Calculated properties

| Crystal | Space group | Case | Method | Result |
|---|---|---|---|---|
| rhombohedral GaIn4PAs4 | No. 160 | +4.5% biaxial strain in the (0001) plane, other dimensions held | r2SCAN | energy relative to the unstrained structure 44.73 meV per atom; mean in-plane stress σ∥ (positive = tensile) 5.354 GPa |
| layered NbLiO2 | - | +3% uniaxial strain along [11-20] | optPBE-vdW | energy relative to the unstrained structure 9.424 meV per atom; longitudinal stress in uniaxial tension (+) or compression (−) 10.41 GPa |
| monoclinic Sn2ZrS4Se2 | No. 8 | -0.75% biaxial strain in the (010) plane | LDA | energy relative to the unstrained structure 0.636 meV per atom; mean in-plane stress σ∥ (positive = tensile) -0.619 GPa |
| tetragonal SnMgCuAgTe4 | No. 82 | +2% uniaxial strain along [001], other dimensions held | r²SCAN+D3(BJ)-ATM | energy relative to the unstrained structure 2.250 meV per atom; longitudinal stress in uniaxial tension (+) or compression (−) 1.143 GPa |